gas-phase reaction SeH(NMe2) → Se + HNMe2 / PBE0-D3(BJ) / size of the imaginary frequency along the reaction coordinate at the transition state 1482 cm-1 / TS Se-H bond distance (cleaving bond) 1.569 angstrom / TS Se-N bond distance (cleaving bond) 1.986 angstrom / interatomic distance between nitrogen and hydrogen in the transition state, for the bond that forms 1.433 angstrom
gas-phase reaction GaMe2Et → GaHMe2 + C2H4 / PBE0-D3(BJ) / size of the imaginary frequency along the reaction coordinate at the transition state 720 cm-1 / TS C-H bond distance (cleaving bond) 1.699 angstrom / TS Ga-C bond distance (cleaving bond) 2.178 angstrom / interatomic distance between gallium and hydrogen in the transition state, for the bond that forms 1.673 angstrom